Crystal	Symmetry	Case	Method	Density of states within about 0.4 eV of the Fermi energy [states/eV per atom]
Ir7Cu	Fm-3m	Li substituting for Cu, 1 in 4	vdW-DF-cx	1.090
L12 AuCu3	Pm-3m	Ag substituting for Au, 1 in 8	HSE06 hybrid DFT	0.229
YbZn11	#141	Ga_Zn (site 1 of 3), 1 out of 22	HSE06 hybrid DFT	0.194
Cu4ZnAl3	#51	Sn_Al (site 1 of 3), 1 out of 12	r²SCAN+SOC	0.205
CsAgF3	Cmmm	neutral Cs vacancy, 30-atom cell	GGA-PBEsol	0.240
VNi5In	P4/mmm	Zn substituting for Ni (10-fold site), 1 in 20	GGA-PBEsol	0.762
Ta2MoCo9	#164	-	r2SCAN meta-GGA	0.791
Ni5InTe	#123	I_Te, 1 out of 4	OFR2	0.706